orthorhombic ordered ScNi<sub>4</sub>Al<sub>0.5</sub>In<sub>0.5</sub> [Immm, orthorhombic]
functional: PBEsol
density of states within about 0.4 eV of the Fermi level: 0.753 states/eV per atom
shear modulus (Hill average): 70.45 GPa
Young's modulus (Hill average): 183.6 GPa
highest zone-centre vibration of the computed cell: 460.4 cm⁻¹
energy of mixing from ScNi4Al and ScNi4In in the Cmmm structure: 0.917 meV/atom
Poisson's ratio (Hill average): 0.303

orthorhombic ordered Ga<sub>0.75</sub>Al<sub>0.25</sub>As<sub>0.25</sub>Sb<sub>0.75</sub> [Pmm2, orthorhombic]
functional: PBEsol
bulk modulus: 56 GPa

orthorhombic Fe<sub>3</sub>Hf<sub>2</sub>Ru<sub>3</sub>Si<sub>3</sub>Ti [Imm2, orthorhombic]
functional: PBEsol
remark: without LO-TO splitting
highest zone-center phonon: 351 cm⁻¹

rhombohedral HfMgN<sub>2</sub> [R-3m, rhombohedral], at 2.5 GPa
functional: HSE06
computed band gap: 2.22 eV